First-principles data

strontium iridium antimonide Sr₆IrSb₂ (P6̄2m); r2SCAN+rVV10; ρλ figure of merit along the worst transport axis 273 ×10⁻¹⁶ Ω m²
V₉GaGeSi (Pmm2); r²SCAN; ρλ figure of merit along the worst transport axis 17.8 ×10⁻¹⁶ Ω m²; spin polarisation of the current -11 %
Mo2CuAl5 (P4/mmm); r²SCAN; ρλ figure of merit along the worst transport axis 84.1 ×10⁻¹⁶ Ω m²
Y4Ni3Ge8 (Pmm2); r²SCAN; ρλ figure of merit along the worst transport axis 57.9 ×10⁻¹⁶ Ω m²
Y₄ZrAg₅ intermetallic (P4/mmm); r²SCAN; ρλ figure of merit along the worst transport axis 22.2 ×10⁻¹⁶ Ω m²; spin polarisation of the current -23 %
Ba₂PdAu₃Sn₄ intermetallic (P4̄m2); r²SCAN; ρλ figure of merit along the worst transport axis 34.5 ×10⁻¹⁶ Ω m²
CaGa2Bi (P4/mmm); r²SCAN; ρλ figure of merit along the worst transport axis 11.8 ×10⁻¹⁶ Ω m²
La₃SbP (Pnma); r2SCAN+rVV10; ρλ figure of merit along the worst transport axis 101 ×10⁻¹⁶ Ω m²; spin polarisation of the current 17 %
Rh₂HfIn intermetallic (I4/mmm); r²SCAN; ρλ figure of merit along the worst transport axis 65.3 ×10⁻¹⁶ Ω m²
Y₂PdGa intermetallic (P2₁/m); r²SCAN; ρλ figure of merit along the worst transport axis 29.5 ×10⁻¹⁶ Ω m²
BaNiRh₂ intermetallic (R3m); r²SCAN; ρλ figure of merit along the worst transport axis 355 ×10⁻¹⁶ Ω m²
zirconium bismuth antimonide Zr₃Bi₂Sb (Cmcm); r2SCAN+rVV10; ρλ figure of merit along the worst transport axis 33.4 ×10⁻¹⁶ Ω m²
silver copper gallium telluride AgCu₂GaTe₄ (I4̄2m); r2SCAN+rVV10; ρλ figure of merit along the worst transport axis 20.3 ×10⁻¹⁶ Ω m²
BaMgGa₄ intermetallic (P6/mmm); r²SCAN; ρλ figure of merit along the worst transport axis 27.1 ×10⁻¹⁶ Ω m²
CaMg₂Pt₂ intermetallic (I4/mmm); r²SCAN; ρλ figure of merit along the worst transport axis 21.0 ×10⁻¹⁶ Ω m²
La5Mg4Zn (P4/mmm); r²SCAN; ρλ figure of merit along the worst transport axis 24.9 ×10⁻¹⁶ Ω m²; spin polarisation of the current 4 %
calcium thorium uranium nitride Ca₃Th₂UN₆ (C2/m); r²SCAN; ρλ figure of merit along the worst transport axis 54.2 ×10⁻¹⁶ Ω m²
manganese telluride Mn₂Te₃ (P2₁/m); r²SCAN; ρλ figure of merit along the worst transport axis 38.3 ×10⁻¹⁶ Ω m²; spin polarisation of the current 97 %
gold mercury bromide AuHg₃Br (R3̄m); r2SCAN+rVV10; ρλ figure of merit along the worst transport axis 38.7 ×10⁻¹⁶ Ω m²
Hf₄NiPt intermetallic (I422); r²SCAN; ρλ figure of merit along the worst transport axis 33.9 ×10⁻¹⁶ Ω m²
MnCu₆Ga intermetallic (P6̄m2); r²SCAN; ρλ figure of merit along the worst transport axis 17.7 ×10⁻¹⁶ Ω m²
Ta3V8W (P3m1); r²SCAN; ρλ figure of merit along the worst transport axis 40.6 ×10⁻¹⁶ Ω m²
MoPd₁₂Ga₃ intermetallic (P4/mmm); r²SCAN; ρλ figure of merit along the worst transport axis 35.4 ×10⁻¹⁶ Ω m²; spin polarisation of the current 2 %
titanium nickel palladium arsenide Ti₃Ni₂Pd₂As₄ (Pm); r²SCAN; ρλ figure of merit along the worst transport axis 169 ×10⁻¹⁶ Ω m²
WRh₈ intermetallic (I4/mmm); r²SCAN; ρλ figure of merit along the worst transport axis 8.54 ×10⁻¹⁶ Ω m²
ScPd3Pt (C2/m); r²SCAN; ρλ figure of merit along the worst transport axis 19.8 ×10⁻¹⁶ Ω m²
scandium chromium carbide ScCrC₂ (P6₃/mmc); r²SCAN; ρλ figure of merit along the worst transport axis 25.9 ×10⁻¹⁶ Ω m²
Sc3FeAu2 (P4/mmm); r²SCAN; ρλ figure of merit along the worst transport axis 53.5 ×10⁻¹⁶ Ω m²
MgPt₂Au intermetallic (P4/mmm); r²SCAN; ρλ figure of merit along the worst transport axis 10.7 ×10⁻¹⁶ Ω m²
La2Al2Sn (Cmcm); r²SCAN; ρλ figure of merit along the worst transport axis 279 ×10⁻¹⁶ Ω m²
ErCuPb intermetallic (P6₃mc); r²SCAN; ρλ figure of merit along the worst transport axis 124 ×10⁻¹⁶ Ω m²
La2Ni2AsP (P-6m2); r²SCAN; ρλ figure of merit along the worst transport axis 58.0 ×10⁻¹⁶ Ω m²